Computed values

Cr2B in Fddd by DFT-PBEsol → formation energy from the elements -0.4 eV per atom
Y6PbGe3Si4 in P1 by DFT-r2SCAN → formation energy from the elements -0.8 eV per atom
ordered ZnS0.25Te0.75 in Cm by r²SCAN+D4 → formation energy from the elements -0.6 eV per atom
In3GaP3Sb in Amm2 by DFT (LDA) (remark: doubtful: it includes the strain energy of another functional's geometry) → formation energy from the elements -0.2 eV per atom
BaPt2Al2 in I4/mmm by SevenNet-l3i5 (machine-learned potential) → formation energy from the elements -1.0 eV per atom
Y2Zr2N3 in C2/m by DFT-PBEsol → formation energy from the elements -1.6 eV per atom
MnFe2CoPt2 in P4mm by DFT-PBEsol (remark: doubtful) → formation energy from the elements 0.0 eV per atom
Bi2OS2 in Cmc21 by AM05 (remark: doubtful: it includes the strain energy of another functional's geometry) → formation energy from the elements -0.6 eV per atom
CaPdP in Pmc21 by DFT (LDA) (remark: doubtful: it includes the strain energy of another functional's geometry) → formation energy from the elements -1.1 eV per atom
ZrTa2Si2 in P4/mbm by DFT-HSE06 (remark: doubtful: it includes the strain energy of another functional's geometry) → formation energy from the elements -0.8 eV per atom
TiTaMo4 in Cmmm by rev-vdW-DF2 (remark: doubtful: it includes the strain energy of another functional's geometry) → formation energy from the elements -0.2 eV per atom
BaSr5O6 in C2/m by r²SCAN-L (remark: doubtful: it includes the strain energy of another functional's geometry) → formation energy from the elements -2.9 eV per atom
Co4Hf2SiGe3 in Amm2 by DFT-HSE06 → formation energy from the elements -0.3 eV per atom
LuIrSn in P-62m by optB88-vdW (remark: doubtful: it includes the strain energy of another functional's geometry) → formation energy from the elements -0.7 eV per atom
Cs2CaClI3 in Immm by DFT-r2SCAN → formation energy from the elements -2.1 eV per atom
Pb2MgCdSn2Se6 in C2 by AM05+SOC (remark: doubtful: it includes the strain energy of another functional's geometry) → formation energy from the elements -0.5 eV per atom
Sn3GeO4 in P1 by r²SCAN+rVV10 → formation energy from the elements -1.4 eV per atom
KHg2AlS4 in I222 by DFT-PBEsol → formation energy from the elements -0.7 eV per atom
RaPbTeO6 in P312 by DFT-HSE06 → formation energy from the elements -1.5 eV per atom
TiW4Si10 in I4/mmm by PET-OMat-S (machine-learned potential) → formation energy from the elements -0.3 eV per atom
Co4Al13 in Pnnm by DFT-HSE06 → formation energy from the elements -0.3 eV per atom
Bi3S4 in R-3m, sheet, 1 layer by MACE-MPA-0 (machine-learned potential) (remark: doubtful: it includes the strain energy of another functional's geometry) → formation energy from the elements -0.3 eV per atom
MoInO4 in Cmmm by GAM (remark: doubtful: it includes the strain energy of another functional's geometry) → formation energy from the elements -1.4 eV per atom
Co2NiSi3 in P-3m1 by r²SCAN+rVV10 → formation energy from the elements -0.3 eV per atom